Calculated properties

1. monoclinic Sb3AsS6 [P21/m]: r2SCAN+D3(BJ) (remark: doubtful: it includes the strain energy of another functional's geometry) ΔHf -0.25 eV atom⁻¹
2. tetragonal ordered Sn0.25Ge0.5Si0.25Te2 [P-4]: SCAN+rVV10 (remark: doubtful: it includes the strain energy of another functional's geometry) ΔHf 0.00 eV atom⁻¹
3. Sr3RuC4 [C2/m]: r2SCAN+SOC (remark: doubtful: it includes the strain energy of another functional's geometry) ΔHf -0.16 eV atom⁻¹
4. tetragonal Ga2SiSe [I-42d]: r2SCAN meta-GGA ΔHf -0.31 eV atom⁻¹
5. tetragonal Zn2IrTa [I-4m2]: mBEEF (remark: doubtful: it includes the strain energy of another functional's geometry) ΔHf -0.28 eV atom⁻¹
6. tetragonal ordered Ba2.5Sr0.5LaIn4 [I4/mmm]: HSE06 hybrid DFT ΔHf -0.49 eV atom⁻¹
7. Sb6S4Te5 [C2/m], sheet, 1 layer: PET-MAD-S 1.6+D3(BJ) (machine-learned potential) ΔHf -0.12 eV atom⁻¹
8. orthorhombic PbCaGeO4 [Fdd2]: DFT-LDA ΔHf -2.21 eV atom⁻¹
9. trigonal Ti2HfSe6 [P-31m], 2D form, 1-layer slab: GAM (remark: doubtful: it includes the strain energy of another functional's geometry) ΔHf -0.69 eV atom⁻¹
10. hexagonal In3BN4 [P63mc]: PET-OMAD-S (machine-learned potential) ΔHf -0.14 eV atom⁻¹
11. monoclinic MoTi3N2 [C2/m]: PET-OMat-S (machine-learned potential) ΔHf -1.08 eV atom⁻¹
12. orthorhombic Ni2RhSc3SiGe2 [Amm2]: DFT-LDA (remark: doubtful: it includes the strain energy of another functional's geometry) ΔHf -0.95 eV atom⁻¹